Calculated properties

r2SCAN meta-GGA run on Zn on Ta's site in amorphous Ta2N, mean over sites (remark: not checked against measurements; a learned potential made the glass; some hops end in hardly any well; only 1 site gave a value; sites were chosen for an easy hop of the host's atom) finished: barrier to hop into a neighbouring Ta vacancy = 0.46 eV, activation energy of the vacancy hop relative to Ta's own (barrier difference less binding) = -0.58 eV
r2SCAN+rVV10 run on P21/c monoclinic phase of ZrO2 with Cd dopants at 3.12% of cation sites and charge-neutralizing O vacancies at 1.56% of sites, stress-free, one quasi-random Zr31CdO63 cell (remark: not checked against measurements) finished: energy relative to the polar Pca21 phase = -32.7 meV per formula unit
PBEsol on r2SCAN geometries run on W2C (P-31m), dissolved Ti, rich limits set by the pure elements or spontaneous vacancies, ignoring other compounds (remark: the same calculation in r2SCAN missed its lab check) finished: equilibrium activation energy of diffusion by W vacancies, from its most stable site (W-rich) = 4.92 eV, equilibrium activation energy of diffusion by W vacancies, from its most stable site (C-rich) = 4.82 eV
r2SCAN on r2SCAN+rVV10 geometries run on organosilicate glass (SiCOH) with CH2 as a quarter of its bridges (modelled as Si32C16O48H32), one NH3 molecule, at one cell's bottleneck, in a ring of 9 Si, 3 C and 6 O atoms, centred 2.07 Å from the nearest atom of the undisturbed glass, closest contact H to O 1.94 Å (remark: not checked against measurements; the glass is a bond-switching model) finished: barrier to permeation (highest point of the easiest path through the glass, relative to the free gas) = 0.51 eV, barrier to diffusion (highest point of the easiest path through the glass, relative to the lowest site) = 0.80 eV